Simulation summary

product-side complex on the gas-phase ligand-exchange pathway from IrCl3 + BH3 to IrHCl2 + BH2Cl, in the S = 1 spin state by ωB97X-D3(BJ) → Mayer bond order of the additional Cl–B bond between the two reactants 0.79, net Hirshfeld charge on the first reactant moiety 0.05 e, net unpaired spin population on the atoms from the first reactant 1.82